First-principles data

formula & space group & functional & result & experiment \\
\hline
La$_{2}$Se$_{3}$ & Pnma, No. 62 & r²SCAN+rVV10 & density 6.11 g/cm³; energy above competing phases -69 meV/atom & La2Se3 (I-43d): density 6.32 g/cm³ \\
V$_{2}$CAs$_{2}$ & P$\bar{3}$m1, No. 164 & a learned potential, on a structure that the potential relaxed and DFT didn't & volume by a learned potential, on a structure that it relaxed and DFT didn't 14.37 Å³ per atom; formation energy by a learned potential, on a structure that it relaxed and DFT didn't -0.388 eV per atom; energy above rivals by a learned potential, on a structure that it relaxed and DFT didn't 110 meV per atom & - \\